DFT results

trigonal Ru2RhAg [P3m1, No. 156] / DFT-PBEsol / resistivity times mean free path, ρλ (mean over directions) 5.885 10⁻¹⁶ Ω m² / resistivity times mean free path, ρλ (in the basal plane) 4.785 10⁻¹⁶ Ω m² / resistivity times mean free path, ρλ (along c) 10.90 10⁻¹⁶ Ω m² / Poisson's ratio (Hill average) 0.311 / longitudinal speed of sound in a polycrystal 5.621 km/s / transverse speed of sound in a polycrystal 2.945 km/s
trigonal IrRhAl2 [P3m1, No. 156] / DFT-PBEsol / resistivity times mean free path, ρλ (mean over directions) 8.067 10⁻¹⁶ Ω m² / resistivity times mean free path, ρλ (in the basal plane) 6.116 10⁻¹⁶ Ω m² / resistivity times mean free path, ρλ (along c) 22.29 10⁻¹⁶ Ω m² / Poisson's ratio (Hill average) 0.337 / longitudinal speed of sound in a polycrystal 5.095 km/s / transverse speed of sound in a polycrystal 2.524 km/s
NbRuRhAl [P4mm] / DFT-PBEsol / resistivity times mean free path, ρλ (mean over directions) 10.49 10⁻¹⁶ Ω m² / resistivity times mean free path, ρλ (in the basal plane) 10.03 10⁻¹⁶ Ω m² / resistivity times mean free path, ρλ (along c) 11.56 10⁻¹⁶ Ω m² / Poisson's ratio (Hill average) 0.321 / longitudinal speed of sound in a polycrystal 6.127 km/s / transverse speed of sound in a polycrystal 3.148 km/s